DFT results

Task: estimate the r2SCAN result for Cs3Sc2AlF12 in P-1.
Answer: volume 17.0 Å³/atom

Task: estimate the r2SCAN result for the (110) Hf4O5 surface in I4/m.
Answer: work function 3.71 eV

Task: estimate the HSE06 result for CuAlSn2As4 in I-4.
Answer: calculated least direct gap 0.61 eV and calculated band gap with spin-orbit coupling 0.51 eV

Q: What does r2SCAN give for the (021) Ba4V2O8Te surface in Cc?
A: The surface energy is 0.51 J/m2.